tetragonal HfBa2S2Te2 in I4/mmm, #139 by r²SCAN (remark: without LO-TO splitting) → top zone-centre optical mode 307 cm⁻¹
SrGa2O4 in Fd-3m by HSE → calculated E_g^dir 4.073 eV
orthorhombic Ga3InFe2Mn2 in Fmmm, #69 by r²SCAN (remark: not the ground state) → magnetization M 1.46 Bohr magnetons per atom
orthorhombic BaSeI in Immm, #71 by GGA-PBEsol → calculated E_g^dir 2.069 eV
HfRh3 in R-3m by r²SCAN → lattice constant a 5.538 angstrom, c-axis length 6.781 angstrom, ρ_calc 13.48 g/cm^3, average nearest-neighbor distance 2.768 angstrom, average distance d_avg from Hf to the 12 nearest atoms 2.769 angstrom
tetragonal Al4Ir5RuMo2 in I4/mmm, #139, +1.6% axial strain along [100] at fixed cross-section by GGA-PBEsol → min. optical phonon freq. at Γ (imag. as negative) 97.85 cm⁻¹
monoclinic Mg2SrBa2As4 in C2/m, #12 by M06-SX → calculated E_g^dir 0.691 eV
monoclinic Zr2SSe2Te in Cm, #8 by DFT-LDA → density of states within about 0.2 eV of the Fermi energy 0.109 states/eV per atom
Hg5Se4Te in R3m, -2.4% uniaxial strain along [0001] by SevenNet-0 (machine-learned potential) → elastic strain energy 1.927 meV atom⁻¹, longitudinal stress in uniaxial tension (+) or compression (−) -0.789 GPa
rhombohedral Al2In3N2P3 in R3m, #160, -1.2% uniaxial strain parallel to [1-100] by GGA-PBEsol → V/N 19.0 Å³ per atom
hexagonal In2PtMg6 in P-62m, #189 by vdW-DF-cx → ΔH_f -0.31 eV per atom
AlSc4Zr in P4/mmm by MACE-MPA-0 (machine-learned potential) → min. optical phonon freq. at Γ (imag. as negative) 78.21 cm⁻¹
hexagonal LiKS in P-6m2, #187 by PET-MAD-S 1.6+D3(BJ) (machine-learned potential) → bulk elastic modulus 30 GPa
orthorhombic Cd3MgS2Te2 in Amm2, #38 by HLE16 → average high-frequency dielectric constant 4.867, n_avg (long-wavelength limit, mean over directions) 2.206
tetragonal TiCdCu2S4 in I-42m, #121 by GGA-PBEsol → ΔH_f -0.73 eV per atom
rhombohedral PbSrTl2Br6 in R3, #146 by r²SCAN+rVV10 (remark: doubtful) → directional harmonic mean hole mass ⟨1/m_h*⟩⁻¹ 1.439 m0